First-principles data

F-43m ScPdSb(100) on P4/nmm PrOI(001)
functional: r2SCAN+rVV10 with HSE06 band edges
remark: 4f levels left out
barrier height for holes going from the film to the substrate: 3.51 eV
barrier height for electrons going from the substrate to the film: -0.410 eV

zirconium disilicide (001) contact on AgScSe2(10-12)
functional: r2SCAN+rVV10 with HSE06 band edges
remark: this method failed a lab check: a barrier's change between two metals on one substrate
n-type barrier height: 0.458 eV
p-type barrier height: 0.892 eV

sodium fluoride (100)/hexagonal cadmium selenide (10-10) stack, lattice match 2
functional: r2SCAN+rVV10
interface separation energy: 0.269 J m-2
shortest distance across the interface: 2.41 angstrom
dipole-induced potential shift at the interface: -1.67 eV

P-4m2 Si3Ge(112) [diamond structure (110)] on Pm-3m SrTiO3(110)
functional: r2SCAN+rVV10
interface separation energy: 1.80 J m-2
shortest distance across the interface: 1.71 angstrom
dipole-induced potential shift at the interface: 1.29 eV

tungsten carbide (10-10)/barium hexafluoronickelate(IV) (11-20) stack
functional: r2SCAN+rVV10
remark: this method failed a lab check: work of separation
interface separation energy: 0.853 J m-2

Fm-3m InTe(100) on I-4 BAsO4(100)
functional: r2SCAN+rVV10 with HSE06 band edges
remark: this method failed a lab check: a barrier's change between two metals on one substrate
n-type barrier height: 0.356 eV
p-type barrier height: 6.39 eV

SrMg2N2(10-11) grown on titanium dioxide (100) (P42/mnm)
functional: r2SCAN+rVV10 with HSE06 band edges
barrier height for holes going from the film to the substrate: 2.25 eV
barrier height for electrons going from the substrate to the film: 1.82 eV

iron platinum (100)/copper(100) stack, lattice match 2
functional: r2SCAN+rVV10
interface separation energy: 3.76 J m-2
shortest distance across the interface: 2.37 angstrom
CPD: 0.366 eV

antimony selenide (101)/copper niobium sulfide (110) stack
functional: r2SCAN+rVV10
shortest distance across the interface: 2.31 angstrom

lithium(110)/dizirconium silicide (211) stack
functional: r2SCAN+rVV10
interface separation energy: 1.85 J m-2
shortest distance across the interface: 2.57 angstrom
CPD: -0.813 eV

tetraindium triselenide (010)/lithium fluoride (100) stack
functional: r2SCAN+rVV10
interface separation energy: 0.155 J m-2
shortest distance across the interface: 2.90 angstrom
dipole-induced potential shift at the interface: 0.503 eV

Cu3W in contact with silica
functional: r2SCAN
remark: a learned potential made the glass
effective workfunction Φ_eff: 3.90 eV
vacuum WF of the gate electrode with the dielectric removed: 4.22 eV
work of separation W_sep without relaxation: 0.442 J m-2